DFT results

PET-OMAD-S (machine-learned potential) gives Sr4AgAu3P2Sb2 [Imm2] an isotropic aggregate VS of 2.119 km s⁻¹ and a Debye temperature from elastic constants of 239.6 K.
PET-MAD-S 1.6+D3(BJ) (machine-learned potential) gives Zn3Si2GeP6 [C2] an isotropic aggregate VS of 3.705 km s⁻¹ and a Debye temperature from elastic constants of 459.1 K.
GGA-PBEsol predicts that Al3PAs2 [P3m1] has an isotropic aggregate VS of 3.490 km s⁻¹ and a Debye temperature from elastic constants of 412.9 K.
PET-OMAD-S (machine-learned potential) gives Sr3CaSb4N4 [Cm] an isotropic aggregate VS of 2.284 km s⁻¹ and a Debye temperature from elastic constants of 267.6 K.
PET-OMat-S (machine-learned potential) gives Zn2Cd2SSe2Te [P1] an isotropic aggregate VS of 1.983 km s⁻¹ and a Debye temperature from elastic constants of 220.1 K.
GGA-PBEsol predicts that LuYO4 [Cm] has an isotropic aggregate VS of 3.033 km s⁻¹ and a Debye temperature from elastic constants of 438.0 K.
GGA-PBEsol predicts that La2InS4Cl [C2/m] has an isotropic aggregate VS of 2.553 km s⁻¹ and a Debye temperature from elastic constants of 299.6 K.
PET-MAD-S 1.6 (machine-learned potential) predicts that FrLiHgTeSe [C2221] has an isotropic aggregate VS of 1.376 km s⁻¹ and a Debye temperature from elastic constants of 142.2 K.
MACE-MPA-0 (machine-learned potential) predicts that Sc9HfZr2 [Immm] has an isotropic aggregate VS of 2.844 km s⁻¹ and a Debye temperature from elastic constants of 326.8 K.
GGA-PBEsol predicts that BeCuAgGeSe4 [I-4] has an isotropic aggregate VS of 2.104 km s⁻¹ and a Debye temperature from elastic constants of 253.9 K.
PET-OMat-S (machine-learned potential) predicts that Cd2Mg3ZnTe6 [P1] has an isotropic aggregate VS of 1.717 km s⁻¹ and a Debye temperature from elastic constants of 176.5 K.
GGA-PBEsol gives SrCoIn2 [Cmcm] an isotropic aggregate VS of 2.056 km s⁻¹ and a Debye temperature from elastic constants of 241.1 K.
HISS gives InAl3N2P2 [P3m1] an isotropic aggregate VS of 4.108 km s⁻¹ and a Debye temperature from elastic constants of 539.0 K.
GGA-PBEsol gives Ca6Si2SO [C2/m] an isotropic aggregate VS of 3.128 km s⁻¹ and a Debye temperature from elastic constants of 362.8 K.
GGA-PBEsol gives SrMgS4 [I222] an isotropic aggregate VS of 2.901 km s⁻¹ and a Debye temperature from elastic constants of 347.7 K.
GGA-PBEsol predicts that ZnInGaSnN4 [Pm] has an isotropic aggregate VS of 3.179 km s⁻¹ and a Debye temperature from elastic constants of 445.2 K.